Simulation summary

r2SCAN + T-matrix and Boltzmann transport run on ZnInGaO4 (space group R3m), Si on Zn's site, ordered model, charge +2, no free-carrier scattering, 1e20 defects/cm³, averaged over directions (remark: this method missed its lab check on dopants that give free carriers; the defect's scattering is probably a little low; the real, disordered material conducts heat much less well) finished: lattice thermal conductivity κL at 200 K = 27.6 W/(m·K), lattice thermal conductivity κL at 400 K = 13.4 W/(m·K), lattice thermal conductivity κL at 600 K = 9.02 W/(m·K)
r2SCAN+rVV10 run on α-cristobalite SiO2(101) with 4.9 single silanols per nm², gain peak (mostly the O-H stretch of hydrogen-bonded OH bonded to Si; the lower in wavenumber of 2 such) in the infrared difference spectrum (after less before, reacting groups only, field normal to the surface, 20 cm-1 line width) of the step O-H* + Hf(OMe)4 → O-Hf(OMe)3* + MeOH, 1.6 nm² cell (remark: such values missed their lab check in r2SCAN+rVV10; the product may have lower forms) finished: ν̃_harm = 3293 cm⁻¹
r2SCAN ΔSCF on r2SCAN+rVV10 geometries run on bare monoclinic HfO2(-111), surface Hf atom (bonded to H and 6 O; 0.8 Å below the adsorbate-free surface's top heavy atom) beside reacted SiH4 (split into SiH3 (on O) and H (on Hf)), coverage 0.76 per nm² (remark: its lab check passed, but had no case like this; other products may be lower; less sure for a transition metal in a compound) finished: Hf 4f7/2 core-level shift with respect to the substrate line = -0.45 eV, initial-state contribution to the Hf 4f7/2 core-level shift relative to the substrate peak = -0.53 eV, Hf 4f7/2 XPS shift due to final-state effects, measured from the substrate's own peak = 0.08 eV
LAK + Landauer transport run on interstitial O at the asymmetric 53° grain boundary (12 -10 -2 3)/(-4 -6 10 13) in hcp Ru, site ranked 65 of 161 from the most stable by a learned potential, 0.77 solute atoms per nm² (remark: the same calculation in r2SCAN missed its lab check on pure metals' clean boundaries) finished: added area-specific resistance vs. the undoped boundary = 0.069 fΩ m², specific resistance = 0.864 fΩ m², R̄ for electrons incident from the (12 -10 -2 3) grain = 54.4 %, R̄ for electrons incident from the (-4 -6 10 13) grain = 61.3 %, areal Landauer conductance = 0.6696 ×10¹⁵ S/m²
PBEsol run on Si (space group Fd-3m), ordered alloy with Ge on 1 of 16 Si sites, neutral Si15Ge cell of symmetry F-43m, in tension along [111], other stresses relaxed finished: true stress at 1% elongation = 1.73 GPa, true stress at 2.5% elongation = 4.25 GPa, true stress at 5% elongation = 8.24 GPa, true stress at 7.5% elongation = 11.8 GPa, true stress at 10% elongation = 14.9 GPa, true stress at 12.5% elongation = 17.5 GPa